Calculated properties

r2SCAN predicts that HfMo4C5 (R-3m) has a shear modulus of 215 GPa and a Young's modulus of 531 GPa.

r2SCAN gives Ca<sub>2</sub>NiCoN<sub>2</sub> (P4<sub>2</sub>/mnm, tetragonal) a shear modulus of 57 GPa and a Young's modulus of 147 GPa.

r2SCAN gives filled beta-Mn-type Mo<sub>3</sub>Re<sub>2</sub>C a shear modulus of 47 GPa and a Young's modulus of 136 GPa.

r²SCAN+U+rVV10 predicts that Cu2GeO4 (I41/a) has a shear modulus of 44 GPa and a Young's modulus of 119 GPa.

r²SCAN+U+rVV10 gives Fe<sub>2</sub>Cr<sub>2</sub>O<sub>9</sub> (C2/m, monoclinic) a shear modulus of 13 GPa and a Young's modulus of 35 GPa.

r2SCAN gives WCo3B2 (R-3m) a shear modulus of 153 GPa and a Young's modulus of 392 GPa.

r2SCAN gives Sr<sub>2</sub>CaH<sub>6</sub> (Pnma, orthorhombic) a shear modulus of 28 GPa and a Young's modulus of 69 GPa.

r²SCAN+rVV10 predicts that Li3MnBiTe (R-3m) has a shear modulus of 21 GPa and a Young's modulus of 52 GPa.

r2SCAN predicts that SmYMn2AlGe2Si (Amm2) has a shear modulus of 57 GPa and a Young's modulus of 139 GPa.

r²SCAN+rVV10 gives Cs<sub>10</sub>MnGa<sub>9</sub>O<sub>20</sub>(OH)<sub>4</sub> (P1, triclinic) a shear modulus of 17 GPa and a Young's modulus of 46 GPa.

r²SCAN+rVV10 predicts that chalcopyrite ZnSnN<sub>2</sub> (I-42d, tetragonal) has a shear modulus of 68 GPa and a Young's modulus of 177 GPa.

r²SCAN+U predicts that ZnMnO<sub>2</sub> (R-3m, rhombohedral) has a shear modulus of 66 GPa and a Young's modulus of 176 GPa.

r2SCAN gives FePt<sub>2</sub> (I4/mmm, tetragonal) a shear modulus of 85 GPa and a Young's modulus of 228 GPa.

r2SCAN predicts that HgZnSe<sub>2</sub> (I-42d, tetragonal) has a shear modulus of 21 GPa and a Young's modulus of 56 GPa.

r²SCAN+U gives CoIBr (Cc, monoclinic) a shear modulus of 5 GPa and a Young's modulus of 13 GPa.

r²SCAN+rVV10 predicts that Sb<sub>2</sub>TeS<sub>2</sub> (R3m, rhombohedral) has a shear modulus of 21 GPa and a Young's modulus of 52 GPa.